Simulation summary

| Crystal | Space group | Case | Theory | Remark | Work function [eV] | experiment |
|---|---|---|---|---|---|---|
| Nb4NiAs | P4/mcc | (101) surface, 3.9 Å film | HSE06 | - | 4.0 | - |
| Ta4GeSi | P4/mcc | (101)-oriented surface, film 5.9 angstroms in thickness | HSE06 | - | 3.9 | - |
| ScPdCu | Cmcm | (100)-oriented surface, film 8.5 angstroms in thickness | TASK | - | 3.7 | - |
| SrLaSi4 | I-4m2 | (100)-oriented surface, film 8.7 angstroms in thickness | r2SCAN | - | 3.3 | - |
| ScCoGe | P-62m | (10-10)-oriented surface, film 22.0 angstroms in thickness | LDA | - | 3.7 | - |
| Zr4NiCu | I422 | (100)-oriented surface, film 13.1 angstroms in thickness | HSE06 | - | 3.1 | - |
| Hf2PtSi2 | P4/mbm | (100)-oriented surface, film 12.6 angstroms in thickness | HSE06 | - | 3.6 | - |
| BaLa3 | P4/mmm | (110)-oriented surface, film 7.9 angstroms in thickness | HSE06 | - | 2.5 | - |
| Ti2TaW2Mo4 | C2/m | (001) surface, 6.7 Å film | r2SCAN+SOC | - | 4.6 | - |
| Hf6GaSb2 | P-62m | (10-10)-oriented surface, film 13.0 angstroms in thickness | r2SCAN | - | 3.9 | - |
| Ti2Mo2Ru | I4/mmm | (110)-oriented surface, film 4.4 angstroms in thickness | WC | - | 4.1 | - |
| β-USi2 | - | (11-20)-oriented surface, film 4.0 angstroms in thickness | LDA | - | 4.1 | USi2 (phase not stated): work function = 3 eV (thermionic emission) |
| Ti | P6/mmm | (10-11) surface, 11.4 Å film | LDA | - | 3.9 | Ti (P63/mmc): work function = 4.3 eV |
| Hf5TaFe4 | P4/mmm | (110) surface, 4.4 Å film | PBEsol | - | 4.1 | - |
| AuInSn | F-43m | (110)-oriented surface, film 11.7 angstroms in thickness | HSE06 | - | 4.3 | - |
| FeCo7 | P-6m2 | (11-20) surface, 3.7 Å film | r2SCAN | - | 4.4 | - |
| TiTaNb2C3 | R3m | (11-20)-oriented surface, film 4.7 angstroms in thickness | HSE06 | - | 3.7 | - |
| NiTeS | - | 2D sheet | PBEsol | doubtful | 4.4 | - |
| MgTiCuIn | P4mm | (110) surface, 10.7 Å film | PBEsol | - | 4.1 | - |
| La3Mn2N5 | Immm | (010)-oriented surface, film 5.6 angstroms in thickness | PBEsol | not the ground state | 3.2 | - |
| Sc2WBiO8 | Cmmm | (010)-oriented surface, film 10.3 angstroms in thickness | r2SCAN+rVV10 | - | 6.0 | - |
| TaPd3 | P6_3/mmc | (0001)-oriented surface, film 11.5 angstroms in thickness | HSE06 | - | 4.7 | - |
| Ti5In | Cmmm | (100)-oriented surface, film 8.2 angstroms in thickness | HSE06 | - | 4.0 | - |
| Mn3Ga | P6_3/mmc | (10-10)-oriented surface, film 13.2 angstroms in thickness | HSE06 | not the ground state; doubtful | 4.6 | - |